Computed values

When tetragonal Au2 Cd1 Se4 Si1 [#121] is calculated with HSE06 (remark: doubtful: it includes the strain energy of another functional's geometry), the enthalpy of formation is -0.31 eV/atom.
When orthorhombic Ge1 Pt1 Ru3 Si2 Zr2 [#38] is calculated with HSEsol, the computed E_gap is 0.00 eV.
We ran LDA on a two-dimensional crystal of scandium aluminum chloride (ScAlCl6) (+0.75% biaxial strain in its plane) and found that its EA is 4.58 eV.
When hexagonal URhAl intermetallic [#189] (+2.25% uniaxial strain along [0001]) is calculated with HSE06, the N(E) within ~0.2 eV of E_F is 0.482 states/eV per atom, the spin polarisation in the vicinity of the Fermi level is 7.11 % and the largest atomic spin magnetic moment is 1.987 μB. When unstrained URhAl (ZrNiAl type, P-62m) is measured, the ordered moment is 0.94 μB (for U, polarized neutron diffraction).
We ran PBEsol on tetragonal CoPtNi2 intermetallic [#123] (remark: doubtful) and found that its mean Fermi velocity ⟨v_F⟩ is 2.521 10⁵ m/s.
When WTiCo8Al2 [P3m1] is calculated with HISS, the magnetic moment is 1.15 Bohr magnetons per atom.
We ran PET-MAD-S 1.6 (machine-learned potential) on tetragonal palladium silver antimonide (Pd5Ag2Sb) [#139] and found that its elastic modulus C44 is 69.58 GPa, its polycrystalline Poisson's ratio ν (Hill average) is 0.340, its aggregate compressional wave velocity V_P is 4.144 km s⁻¹, its transverse wave speed c_T in a polycrystalline solid is 2.041 km s⁻¹ and its Debye temperature from elastic wave velocities is 270.0 K.
When trigonal Cd6 S2 Se1 Te3 [#156] (+2% uniaxial strain along [0001]) is calculated with r2SCAN, the atomic volume is 31.0 Å^3/atom.
We ran r2SCAN on tetragonal ZnY2Pd3 intermetallic [#123] (-2% biaxial strain in the (001) plane) and found that its atomic volume is 18.7 Å^3/atom.
When rhombohedral W2Co3Cu intermetallic [#166] is calculated with HSE12, the elastic modulus C13 is 146.5 GPa, the elastic modulus C33 is 399.0 GPa, the elastic modulus C44 is 56.50 GPa, the largest atomic spin magnetic moment is 2.245 μB, the polycrystalline Poisson's ratio ν (Hill average) is 0.340 and the aggregate compressional wave velocity V_P is 5.138 km s⁻¹.
When rhombohedral C1 O1 S1 [#160] (at 3 GPa) is calculated with HSE06+D3, the ΔV/V is -23.80 %.
When orthorhombic barium platinum oxide (BaPtO3) [#63] is calculated with GLLB-SC (remark: doubtful), the conduction-band effective mass is 2.45 m_0.
When orthorhombic Al1 In4 P3 Sb2 [#44] is calculated with HSE06, the conduction-band effective mass is 0.07 m_0.
We ran MACE-MPA-0 (machine-learned potential) on tetragonal mercury magnesium oxide (HgMg4O5) [#139] and found that its elastic modulus C44 is 64.99 GPa, its polycrystalline Poisson's ratio ν (Hill average) is 0.272, its aggregate compressional wave velocity V_P is 5.965 km s⁻¹, its transverse wave speed c_T in a polycrystalline solid is 3.338 km s⁻¹ and its Debye temperature from elastic wave velocities is 496.2 K.
We ran r2SCAN on Mn2Ni4PtPd [Pmmm] (+2.25% biaxial strain in the (001) plane) and found that its lattice parameter a is 3.756 Å, its lattice parameter b is 3.779 Å, its unit cell dimension c is 7.193 Å, its density is 10.51 g/cm³, its ⟨d_NN⟩ is 2.599 Å and its distance from palladium to the closest atom in its first coordination shell is 2.599 Å.
When rhombohedral Ge3 Mg4 Se5 Te2 [#160] (-3% biaxial strain in the (0001) plane, other dimensions held) is calculated with r2SCAN, the conduction-band effective mass is 0.26 m_0.
We ran HSE06+D3 on rhombohedral cadmium bismuth sulfide (CdBi2S4) [#166] and found that its computed minimum direct band gap is 1.673 eV.
We ran PBEsol on tetragonal Sc3CoAg2 intermetallic [#123] (+0.75% biaxial strain in the (001) plane) and found that its atomic volume is 17.8 Å^3/atom.
We ran HSE06 on tetragonal iron aluminum germanide (Fe5Al4Ge) [#123] (remark: doubtful: the cell isn't fully relaxed) and found that its atomic volume is 12.3 Å^3/atom.
When tetragonal gold indium sulfide (AuInS2) [#84] is calculated with HSE06+BSE, the ground-state direct-exciton binding energy is 0.867 eV, the spectral position of the lowest-energy bright exciton is 3.371 eV and the index of refraction n at a wavelength of 589 nm accounting for electron-hole attraction is 2.333.
When tetragonal Y2Pt2In intermetallic [#127] (-1.5% biaxial strain in the (001) plane) is calculated with HSE12s+SOC, the computed E_gap is 0.00 eV.
We ran r2SCAN on orthorhombic strontium calcium yttrium oxide (SrCaY4O8) [#38] (+2.4% biaxial strain in the (001) plane, other dimensions held) and found that its energy difference ΔE with respect to the unstrained lattice is 13.84 meV per atom and its average in-plane stress (tensile positive) is 6.355 GPa.
When monoclinic Ag7Cu3 intermetallic [#12] is calculated with PET-OMat-S (machine-learned potential), the atomic volume is 16.0 Å^3/atom.
When MgCdS2 [P3m1] is calculated with SCAN+rVV10, the hole effective mass m_h* harmonically averaged over directions is 0.567 m_0.